First-principles data

Within LDA, tetragonal CrMoO6 in P4212 (on the lattice of WMoO6) (remark: doubtful) is found to have a calculated band gap of 0.0 eV.
CrB-type GeY was studied in PBE+SOC, where its calculated band gap equals 0.0 eV. When it is measured, the band gap is 0 eV (metallic, no gap).